Computed values

solid In(tBu)3, crystalline molecular solid, P21/c symmetry, primitive-cell Z = 4
functional: rev-vdW-DF2
remark: this method missed its lab check on differences between like compounds; this functional's sublimation energies depend on the pseudopotentials
sublimation enthalpy at 298 K: 90.2 kJ/mol

Si2H6* → SiH3SiH2* + H* on acac-precovered Rh(211) (1.7 acac/nm²), 1.78 nm² cell, acac: acetylacetonate
functional: harmonic transition-state theory on optB88-vdW//rev-vdW-DF2
remark: the same calculation in rev-vdW-DF2 missed its lab check on clean surfaces' barriers; only an estimate, as no saddle converged
log10 of the backward rate constant in s⁻¹ (300 °C, per site at unit coverages): -19.7
log10 of the reaction probability per collision from the gas (300 °C, if the layer doesn't block it): -16.0

H2* on Al-terminated RuAl(100) precovered by CH3* at 7.4 nm⁻², in-plane cell area 1.07 nm²
functional: r2SCAN+rVV10//rev-vdW-DF2
remark: the same calculation in rev-vdW-DF2 missed its lab check on clean surfaces; a stray imaginary mode, so a lower structure may lie near
adsorption energy (negative if bound): -0.04 eV
change in adsorption energy from the clean surface (positive if weaker): 0.01 eV

non-crystalline In-Zn oxide of metal composition In:Zn = 2:1, In atom (bonded to 5 O at 2.09 to 2.24 Å), non-defective cell, melt-quench realization 5
functional: LAK on r2SCAN geometries
remark: such values missed their lab check, which had only other elements; a learned potential made the glass
quadrupole coupling C_Q of ¹¹⁵In: 185 MHz

C on O's site near the interface of amorphous SiO2 on amorphous InGaZnO4, 6.4 Å into the amorphous InGaZnO4 from interface 2
functional: HISS
remark: one site in one model; a metastable level in HSE06; the glass itself may hold the carrier; includes a wider rearrangement of the stack; an unsure charge correction; the same calculation in HSE06 missed its lab check
transition level above valence band of amorphous InGaZnO4 (+5/+4): 0.81 eV

Ir(acac)(CO)2(a) → Ir(acac)(CO)(a) + CO(a) over Ir(211) carrying a preadsorbed Al layer of 4.4 per nm², 1.82 nm² cell, acac: acetylacetonate
functional: rev-vdW-DF2
remark: this method missed its lab check on clean surfaces' barriers; an adsorbed state may be short-lived; only an estimate, as no saddle converged
activation barrier from the adsorbed reactant: 0.96 eV

2H-WSe2 (space group P6_3/mmc), Er replacing W (ErW)
functional: hybrid DFT (HSE06)
remark: a charge may not be stable; not checked against measurements; 4f levels left out
transition level below conduction band (-2/-3): 0.09 eV

monoclinic ZrO2, Ta–C defect pair (TaZr–CO), defect charge 0, S = 1/2, O position (4 × Zr, d_avg = 2.21 Å), ~C1 point symmetry
functional: hybrid DFT (HSE06)
remark: this charge is never the stable one
net spin on all the C atoms: 0.69 electrons
net spin on all the O atoms: 0.20 electrons
net spin on all the Ta atoms: -0.01 electrons
net spin on all the Zr atoms: 0.12 electrons

aqueous [Mn(SO4)(H2O)5]⁺, octahedral, quintet, ligand bound by 1 sulfuryl O; ligand, in any protonation state: sulfate
functional: B3LYP-D4/C-PCM with no outer waters
O-H bond length of the most positive H: 0.975 Å
zero-point energy: 374.1 kJ/mol
coordination number of Mn: 6

cubic Cu (space group Fm-3m), Ir_Cu + C_i defect complex, supercell, N_sites = 108
functional: RPBE on rescaled r2SCAN geometries
remark: not checked against measurements; only an order of magnitude, with no vibrational entropy
log10 of the equilibrium pairing constant (the pairs' concentration over the product of the lone atoms', all per host atom, in dilute solution at 100 °C): 8.4
log10 of the equilibrium pairing constant (the pairs' concentration over the product of the lone atoms', all per host atom, in dilute solution at 400 °C): 5.0

zircon-type HfSiO4, Fe replacing Hf (FeHf), charge -1, spin 5/2, about D2d symmetry, nucleus: O with 1 Si at 1.62 Å, 1 Fe at 2.07 Å and 1 Hf at 2.23 Å, 2.07 Å from the atom with the most spin, mean of 4 alike
functional: hybrid DFT (HSE06)
remark: the sign means little, as η is near 1
quadrupole coupling eQVzz/h of ¹⁷O: 3.26 MHz
field-gradient asymmetry η: 0.95

non-crystalline In-Ga oxide of metal composition In:Ga = 2:1, O atom (bonded to 1 In and 2 Ga; to 2 In and 1 Ga without the defect; 3.50 Å from the defect) at interstitial H (charge -1; as a hydroxyl; nearest metals In at 2.6 Å, In at 2.6 Å, Ga at 2.8 Å, Ga at 2.9 Å and In at 2.9 Å)
functional: HSE06 on r2SCAN geometries
remark: such values missed their lab check; a learned potential made the glass; it may ionize in a larger cell; metals trap two of the electrons, and in HSE06 such forms are almost never as stable as charge +1; includes a lasting rearrangement of the glass
quadrupole coupling C_Q of ¹⁷O: 4.94 MHz